Calculated properties

cobalt monoaluminide in No. 221, under a constant hydrostatic pressure of 4 GPa, in tension along [100], other stresses relaxed, stress and strain counted from the hydrostatic state by RPBE (remark: past the first instability in r2SCAN) -> true tensile stress at 27.5% strain 21.8 GPa, true tensile stress at 30% strain 23.9 GPa, true tensile stress at 32.5% strain 26.3 GPa, true tensile stress at 35% strain 28.9 GPa, true tensile stress at 37.5% strain 31.5 GPa, true tensile stress at 40% strain 33.9 GPa